Calculated properties

Q: What does r2SCAN+rVV10 give for the band of the umbrella of CH3 bonded to C (one mode per cell) at the reacting site after the step O-H* + O-Si(nPr)Cl2* → (O)2Si(nPr)Cl* + HCl (earlier: Si(nPr)Cl3 binds at O-H and loses Cl as HCl) on amorphous SiO2 with 4.1 OH per nm² (1.5 nm² cell) (remark: not checked against measurements; one small patch, and a learned potential made the glass; the product may have lower forms)?
A: The integrated IR absorption intensity per cell, polarised along the surface normal is 1.4 km/mol.

Q: What does r2SCAN+rVV10 give for the band of the rock of NH2 bonded to Si (mixed with the Si-N stretch of NH2 bonded to Si; the higher in wavenumber of 2 such; 4 modes per cell) at the reacting site after the step N-H* + MoF6 → N-MoF5* + HF on (0001) surface of β-Si3N4 bearing 6.0 NH2 and 6.0 NH per square nanometer (1.5 nm² cell) (remark: not checked against measurements; other bonds also changed, which the equation doesn't show; the product may have lower forms)?
A: The integrated IR absorption intensity per cell, polarised along the surface normal is 34 km/mol.

Q: What does GGA-PBEsol give for the band of the bend of SiH bonded to two Cl and Si (the higher in wavenumber of 2 such; one mode per cell) at the reacting site after the step SiHCl3(g) → SiHCl2* + Cl* (at the two atoms of one dimer (bare Si and bare Si)) on Cl/Si(001)-(2×1) (fully covered apart from the reacting sites) (2.4 nm² cell) (remark: not checked against measurements; the product may have lower forms; rough, from few k-points)?
A: The infrared band strength per cell, summed over the two in-plane axes is 110 km/mol.